DFT results

| compound | space group | method | ω<sub>p</sub> (E ∥ a) [eV] | ħω_p,c [eV] |
|---|---|---|---|---|
| Ti<sub>15</sub>Si<sub>9</sub>C | P6<sub>3</sub>mc | DFT (PBEsol) | 1.8 | 2.7 |